First-principles data

compound  space group  method  remark  ΔEf [eV atom⁻¹]
RbKH2I4  I4  MACE-MPA-0 (machine-learned potential)  -  -0.90
C8H4N2  P21/c  GAM  doubtful: it includes the strain energy of another functional's geometry  0.04
AsS2  P21  rev-vdW-DF2  -  -0.20
TiSn2PtSe8 (titanium tin platinum selenide)  P2/m  rev-vdW-DF2  doubtful: it relaxed to a cell whose proportions differ from the given one's by over 8%  -0.50
BaPAs  P21/m  TM  doubtful: it includes the strain energy of another functional's geometry  -0.81
Zn5In2O8 (zinc indium oxide)  I-4m2  r²SCAN  -  -1.54
Fe2Se3O12  P21/c  r²SCAN  not the ground state  -0.92
AgCd2GaSe4 (silver cadmium gallium selenide)  Cm  r²SCAN  -  -0.60
ScZr2Au3Al3  Amm2  r²SCAN  -  -0.76
In3BN2As2  Cm  PBEsol  -  0.03
Pt2Cd2SeTe3  I4/mmm  PBEsol  -  -0.10
InB2NSb2  P3m1  HSE06  -  0.19